barium lanthanum cobalt sulfide (BaLa2CoS5) (space group I4/mcm) by r2SCAN meta-GGA => rms displacement along one axis at 298 K (Ba) 0.113 Å, rms displacement along one axis at 298 K (La) 0.086 Å, rms displacement along one axis at 298 K (Co) 0.091 Å, rms displacement along one axis at 298 K (S) 0.103 Å
clinopyroxene NaGe2VO6, absolute temperature 600 K by r2SCAN+U => frequency below which heat is carried in 100 nm grains (50%) 81 cm-1, frequency below which heat is carried in 100 nm grains (90%) 265 cm-1
barium bismuth oxide (BaBi2O6) (space group P-31m) by r2SCAN meta-GGA => highest polar longitudinal frequency 572 cm-1
stannite Ag2CdGeSe4 by r2SCAN+rVV10 (remark: has imaginary modes; without LO-TO splitting) => highest zone-center phonon 272 cm⁻¹